Crystal & Space group & Case & Method & Remark & Result \\
\hline
Si(100)-(2×1):H with one H per dimer atom & - & inhibitor layer of butylphosphonic acid (bound by BuPO3H2 + H* → PC4H10O3* + H2), 1.18 nm² cell & ωB97M-V//r2SCAN+rVV10 & r2SCAN+rVV10 missed its lab check on layers' densities and losses; this layer may not form & reaction energy per additional molecule on increasing the coverage from 0 to 0.8 nm⁻² -1.27 eV; reaction energy per additional molecule on increasing the coverage from 0.8 to 1.7 nm⁻² -1.70 eV; reaction energy per additional molecule on increasing the coverage from 1.7 to 2.5 nm⁻² -1.64 eV; reaction energy per additional molecule on increasing the coverage from 2.5 to 3.4 nm⁻² -1.54 eV; reaction energy per additional molecule on increasing the coverage from 3.4 to 4.2 nm⁻² -1.90 eV; reaction energy per additional molecule on increasing the coverage from 4.2 to 5.1 nm⁻² -1.26 eV \\
Cu & Fm-3m, #225 & pair of substitutional Al and Mn atoms on the Cu sublattice, 108-site supercell, 3.56 Å apart, on lattice sites 3.57 Å apart, sharing 4 host neighbours & RPBE on rescaled r2SCAN geometries & the same calculation in r2SCAN missed its lab check on indium's pairs in Cu and Ag & binding energy Eb (positive values indicate an attractive interaction) 0.021 eV \\
OH-terminated disordered RuO2 layer on Ru(0001) at 3.8 OH/nm², modelling native ruthenium oxide & - & reaction O-[C3H9Si]* + Hf(NMe2)4 → O-Hf(NMe2)3* + [C3H9Si]NMe2 (Hf(NMe2)4 = tetrakis(dimethylamido)hafnium) at a full inhibitor layer of (dimethylamino)trimethylsilane (bound by SiMe3(NMe2) + H* → SiC3H9* + C2H7N; 2.5 per nm²), less one molecule per cell,, 1.57 nm² cell & r2SCAN+rVV10 & not checked against measurements; from a constrained structure, not a true saddle; one patch of a glass that a learned potential made; other bonds change too; the top may be a constrained point on the way into the layer & ETS relative to the separated reactants 1.42 eV \\
ionizing electron collision that splits a free CaI molecule to give I + Ca⁺ + 2e & - & - & B2GP-PLYP-D3(BJ)//ωB97X-D3(BJ) & not checked against measurements & thermochemical threshold Eth(0 K) 8.87 eV \\
amorphous Si3N4 with 4.3 NH2 and 4.3 NH per nm² & - & reaction Mo(CO)6 → Mo(CO)5* + CO at a full inhibitor layer of CF3COOH (bound by CF3COOH + NH2* → C2O2F3* + NH3; 3.4 per nm²), less one molecule per cell,, 1.16 nm² cell, gas at 10 Pa & transition-state theory on ωB97M-V//r2SCAN+rVV10 & not checked against measurements; its edge-sharing tetrahedra may be unusually reactive; one patch of a glass that a learned potential made; the slab has a lower form; with estimated vibrations & log10 of the rate constant from the adsorbed state in s⁻¹ at 250 °C -1.6 \\
GaAs & F-43m & N on As's site at the intrinsic stacking fault on (111), charge 0 & r2SCAN (VASP) & not checked against measurements & segregation energy at the site closest to the fault plane (negative = bound) 0.031 eV; segregation energy at the lowest-energy site near the fault (negative = bound) 0.010 eV; change in the fault energy per 1% of sites (of the As sites, estimated for a dilute random solution) -0.6 mJ/m² \\
cluster of 3 Cu atoms on α-cristobalite SiO2(101) with 4.9 surface F per nm² & - & lowest form found, unreacted with the surface & r2SCAN+rVV10 & this method missed its lab check & binding energy per atom relative to isolated adatoms (positive = bound) 1.36 eV; energy cost of splitting off one atom as an isolated adatom 1.62 eV; formation energy per atom relative to the bulk metal 2.55 eV; average binding energy per atom of the supported cluster, free-atom reference (positive = bound) 1.59 eV \\
gaseous Zr(NEtMe)4 & - & name: tetrakis(ethylmethylamido)zirconium (TEMAZ) & ωB97M-V//ωB97X-D3(BJ) & not checked against measurements; more diffuse functions might bind the anion more; the ion is at best metastable & EA_adiab -0.32 eV; vertical electron detachment energy of the anion 0.19 eV \\